According to GGA-PBEsol, K$_{2}$CdZnP$_{2}$ (P-6m2, #187) has an E$_{form}$ of -0.4 eV/atom.

At the vdW-DF2 level, Li$_{4}$SrN$_{2}$ (I4$_{1}$/amd, #141) shows an E$_{form}$ of -0.7 eV/atom.

According to PET-OMAD-S (machine-learned potential), HfZrC (P3m1, #156) has an E$_{form}$ of -0.7 eV/atom.

At the GGA-PBEsol level, Pt$_{6}$Zn$_{2}$N (Fm-3m, #225) shows an E$_{form}$ of 0.0 eV/atom.

According to r2SCAN+D3(BJ), silver aluminum telluride (P3m1, #156) has an E$_{form}$ of -0.3 eV/atom.

At the MS1 level, Y$_{4}$N$_{2}$Br$_{3}$Cl$_{3}$ (Cm, #8) shows an E$_{form}$ of -2.1 eV/atom.

According to GGA-PBEsol, Sb$_{4}$Te$_{4}$SeS$_{3}$ (P1, #1) has an E$_{form}$ of -0.1 eV/atom.

At the HSE level, Sc$_{2}$O (I4$_{1}$/amd, #141) (remark: doubtful: it includes the strain energy of another functional's geometry) shows an E$_{form}$ of -2.1 eV/atom.

At the PET-OMat-S (machine-learned potential) level, VRh$_{2}$Ga (Fm-3m, #225) shows an E$_{form}$ of -0.5 eV/atom.

According to r²SCAN, Zr$_{3}$SiC (Pm-3m, #221) has an E$_{form}$ of -0.5 eV/atom.

At the MACE-MPA-0 (machine-learned potential) level, BaSrLuAsO$_{6}$ (F-43m, #216) shows an E$_{form}$ of -2.8 eV/atom.

According to PET-MAD-S 1.6 (machine-learned potential), NbRh$_{2}$Al$_{3}$ (P4/mmm, #123) has an E$_{form}$ of -0.9 eV/atom.

At the HSE level, Zr4InN2S (P-6m2) (remark: doubtful: it includes the strain energy of another functional's geometry) shows an E$_{form}$ of -1.5 eV/atom.

At the r2SCAN+SOC level, MoGe2 (P6222) shows an E$_{form}$ of 0.0 eV/atom.

At the DFT-LDA level, Sn$_{2}$Ge$_{3}$C (P3m1, #156) (remark: doubtful: it includes the strain energy of another functional's geometry) shows an E$_{form}$ of 0.4 eV/atom.

At the PBEsol+D3 level, Hg$_{3}$BeSeTe$_{3}$ (Pmm2, #25) (remark: doubtful: it includes the strain energy of another functional's geometry) shows an E$_{form}$ of -0.1 eV/atom.

At the WC level, ZrPtAl (P-62m, #189) (remark: doubtful: it relaxed to a cell whose proportions differ from the given one's by over 8%) shows an E$_{form}$ of -1.1 eV/atom.

At the SevenNet-l3i5 (machine-learned potential) level, BaPtZnAl$_{2}$ (I4mm, #107) shows an E$_{form}$ of -0.6 eV/atom.

At the HSE06+D3(BJ) level, ScSb3Se4TeS (Pm) shows an E$_{form}$ of -0.6 eV/atom.

At the MS2 level, HfTiLi (P4/nmm) (remark: doubtful: it includes the strain energy of another functional's geometry) shows an E$_{form}$ of 0.2 eV/atom.

According to r²SCAN, MgCuGaSe$_{3}$ (Cm, #8) has an E$_{form}$ of -0.8 eV/atom.

At the r²SCAN level, Ga$_{3}$AlAs$_{2}$P$_{2}$ (Cmm2, #35) shows an E$_{form}$ of -0.5 eV/atom.

According to GGA-PBEsol, Sr$_{4}$PoS$_{3}$ (Pm-3m, #221) has an E$_{form}$ of -1.9 eV/atom.

According to HSE, LuAl2N3 (Imm2) has an E$_{form}$ of -1.4 eV/atom.

According to DFT-LDA, BeCuAgSiS$_{4}$ (I-4, #82) has an E$_{form}$ of -0.6 eV/atom.

At the rVV10 level, AgSnGaF6 (P3) shows an E$_{form}$ of -2.2 eV/atom.

At the r²SCAN level, InGa$_{5}$As$_{6}$ (Pmm2, #25) shows an E$_{form}$ of -0.4 eV/atom.

According to DFT-LDA, K$_{2}$PbSnBi$_{2}$ (P3m1, #156) has an E$_{form}$ of -0.3 eV/atom.

According to AM05, Cs$_{2}$KIrBr$_{6}$ (Fm-3m, #225) has an E$_{form}$ of -1.2 eV/atom.

According to SevenNet-0+D3(BJ) (machine-learned potential), MgCdZn$_{2}$S$_{4}$ (Cm, #8) has an E$_{form}$ of -1.0 eV/atom.

When Bi2Se2Te (R-3m) is measured, the formation enthalpy is -128 kJ/mol. At the PET-OMAD-S+D3(BJ) (machine-learned potential) level, Bi2Se2Te (Immm) (remark: doubtful: it relaxed to a cell whose proportions differ from the given one's by over 8%) shows an E$_{form}$ of -0.2 eV/atom.

At the r²SCAN level, GaIn$_{4}$AsN$_{4}$ (Cm, #8) shows an E$_{form}$ of -0.1 eV/atom.